Computed values

BEEF-vdW predicts that tetragonal VZr8 in I4/mmm, #139 (remark: not the ground state; doubtful: it includes the strain energy of another functional's geometry) has a ΔH_f of 0.12 eV per atom.